{"formula": "Nb₈W (110) surface", "sg": "I4/mmm", "case": "t_film = 6.9 Å", "xc": "r²SCAN", "surface formation energy [J/m^2]": 2.3}
{"formula": "K₂BeO₂ (010) surface", "sg": "P2₁/c", "case": "t_film = 5.7 Å", "xc": "MACE-MPA-0 (machine-learned potential)", "surface formation energy [J/m^2]": 0.3}
{"formula": "Hf₂N (101̄0) surface", "sg": "P3̄m1", "case": "t_film = 13.9 Å", "xc": "SevenNet-0 (machine-learned potential)", "surface formation energy [J/m^2]": 2.0}
{"formula": "VRuCoGa (110) surface", "sg": "F4̄3m", "case": "t_film = 6.2 Å", "xc": "r²SCAN", "remark": "doubtful", "surface formation energy [J/m^2]": 2.3}